Computed values

According to r²SCAN, B on C's site next to interstitial O in 4H-SiC in P63mc (4H polytype, charge -1, Cs symmetry, local vibrational mode: the highest of 2, shared by the defect's O and B) has a mode kinetic energy fraction on the defect O of 0.62, a mode kinetic energy fraction on the defect B of 0.27, a fraction of the mode's kinetic energy on a Si atom 1.58 Å from the defect's O atom of 0.07 and an angle of the mode eigenvector to the crystallographic c axis at the defect's oxygen atom of 68 degrees.
According to r²SCAN, a substitutional carbon impurity at the silicon site paired with a substitutional germanium impurity at the silicon site in β-silicon nitride (charge -2, C1 symmetry, local vibrational mode: the highest of 2 found about its light atoms, in a phonon gap) (remark: further local modes may be missing; may lie within the host's longitudinal optical band) has a mode kinetic energy fraction on the defect C of 0.32, a squared amplitude of the normalised mass-weighted eigenvector on one N atom at a distance of 1.50 Å from the defect C of 0.17, a squared amplitude of the normalised mass-weighted eigenvector on one N atom at a distance of 1.51 Å from the defect C of 0.09, a modal KE fraction (nearby Si, maximum of 3 values) of 0.08, a modal KE fraction (nearby Si, 2nd highest value of 3) of 0.07 and a normalised kinetic energy distribution (KED) weight of the Si atom contributing 3rd most to the mode out of 3 nearby of 0.06.